Calculated properties

GaN: the GaN(10−10) surface with 1 B and 2 O added, and 1 N removed, structure 700cd1 was studied in PBEsol, where its energy from the start equals -0.20 eV.